compound; case; functional; remark; result
aqueous hydrolysis by water of the Zr-O bond in the zirconium silicate cluster model Zr(OSiH3)2(OH)-OSiH3; pure-water hydrolysis, 3 explicit water molecules added; r²SCAN-D4/SMD//B3LYP-D4; "this method missed its lab check; the change with temperature is unreliable; the metal has fewer neighbors than in many solids, so may react far more easily than its film; the metal may hold too few waters; ωB97M-V's barriers on metals are below measured ones; forms with a further bridge, which can be much lower, were left out"; "log10 of the Eyring rate per bond in s⁻¹ (80 °C, in pure water) 5.5; log10 of the Eyring rate per bond in s⁻¹ (160 °C, in pure water) 6.8"
aqueous cleavage of the Si-O bond of Si(OH)2-O in the ring Si(OH)2O(SiH2O)3 (a cluster model of SiO2) by HF2⁻ with NH4⁺; 3 more waters included explicitly, 1 mol dm⁻³ etchant with its components already associated, proceeds associatively; r²SCAN-D4/SMD//B3LYP-D4; "this method missed its lab check; the change with temperature is unreliable"; log10 of the Eyring rate per bond in s⁻¹ (80 °C, 1 mol/L of preassociated etchant) 5.2
reaction of HF with In(OH)2(H2O)–PH2 (model compound for InP) that cleaves the In–P linkage in aqueous solution; no further explicit solvent waters, etchant at 1 M, metal binds the new group first; ωB97M-V/C-PCM//B3LYP-D4; "this method missed its lab check; the metal has fewer neighbors than in many solids, so may react far more easily than its film; the metal may hold too few waters; ωB97M-V's barriers on metals are below measured ones"; log10 of the Eyring rate per bond in s⁻¹ (25 °C, 1 mol/L of etchant) -8.5
Si-Si oxidation in SiH2(OH)-SiH3 (Si cluster model) by aqueous H2O2 + NH3; +3 explicit H2O, [preassociated etchant] = 1 M, stepwise oxidation; DLPNO-CCSD(T)/CBS//B3LYP-D4 plus ωB97M-V/SMD solvation; "this method missed its lab check; the change with temperature is unreliable"; log10 of the Eyring rate per bond in s⁻¹ (80 °C, 1 mol/L of preassociated etchant) 3.8